First-principles data

Zn3Ga3SbAs2S3 in Cm was studied in PET-OMat-S (machine-learned potential), where its shear modulus (Hill average) equals 33.69 GPa, its Young's modulus (Hill average) equals 84.55 GPa, its highest zone-centre vibration of the computed cell equals 294.7 cm⁻¹, its energy of mixing from ZnGaAsS and ZnGaSbS in the R3m structure equals 2.836 meV/atom, its Poisson's ratio (Hill average) equals 0.255 and its longitudinal speed of sound in a polycrystal equals 4.708 km/s.
Within PET-OMAD-S (machine-learned potential), tetragonal Co₂HfSi₂ in I4/mmm, #139 (pressure: 6 GPa) is found to have an elastic constant C44 of 122.0 GPa, a Poisson's ratio (Hill average) of 0.280, a longitudinal speed of sound in a polycrystal of 6.295 km/s, a transverse speed of sound in a polycrystal of 3.482 km/s and an elastic Debye temperature of 496.4 K.
monoclinic Cu₂CdSnSSe₃ in Cm, #8 was studied in r2SCAN50, where its calculated band gap equals 3.57 eV.
Within HISS, tetragonal BeZnGe₂As₄ in I4̄2m, #121 (in the BeZnSn₂As₄ lattice) is found to have a calculated band gap of 0.42 eV.
rhombohedral InAl₄PAs₄ in R3m, #160 ((0001) plane strained biaxially by +3%, remaining dimensions unchanged) was studied in GW (G0W0@r2SCAN), where its calculated band gap equals 1.57 eV.
rhombohedral Zr₂VGa₃ in R3̄m, #166 was studied in AM05 (remark: doubtful: it includes the strain energy of another functional's geometry), where its formation energy equals -0.51 eV per atom.
tetragonal Ti₂TaLi in P4/mmm, #123 was studied in RPA@r2SCAN (remark: doubtful: it includes the strain energy of another functional's geometry), where its formation energy equals 0.27 eV per atom.
Within LDA, orthorhombic Hf₂Sn in Cmmm, #65 (remark: doubtful: it includes the strain energy of another functional's geometry) is found to have a formation energy of -0.37 eV per atom.
Ge5SSe3Te in R3m (-1% biaxial strain in the (0001) plane) was studied in LDA (remark: doubtful: it relaxed to a cell whose proportions differ from the given one's by over 8%), where its volume equals 22.0 Å³ per atom.
trigonal Al₄B₂As₃Sb₃ in P3m1, #156 was studied in r²SCAN, where its calculated band gap equals 0.00 eV.
orthorhombic CaZnHf₂O₆ in Imm2, #44 was studied in MACE-MPA-0 (machine-learned potential) (remark: without LO-TO splitting), where its highest zone-center phonon equals 769 cm⁻¹.
Within r²SCAN, AlBN2 in P-4m2 (remark: doubtful) is found to have a hole mass (harmonic mean over directions) of 0.719 m_e.
tetragonal Ga₂Se₂Te in I4₁md, #109 (uniaxial strain ε = +0.5% along [001]) was studied in AM05, where its energy relative to the unstrained cell equals 0.039 meV/atom and its uniaxial stress, positive in tension equals 0.179 GPa.
Within GGA-PBEsol, orthorhombic Rb₂K₃AgO₂Te in Pmm2, #25 (remark: without LO-TO splitting) is found to have a highest zone-center phonon of 538 cm⁻¹.
Within GGA-PBEsol, orthorhombic Ga₃AsSb₂ in Imm2, #44 (remark: without LO-TO splitting) is found to have a highest zone-center phonon of 251 cm⁻¹.
Zr4GaZnC2 in P-6m2 was studied in GGA-PBEsol (remark: without LO-TO splitting), where its highest zone-center phonon equals 574 cm⁻¹.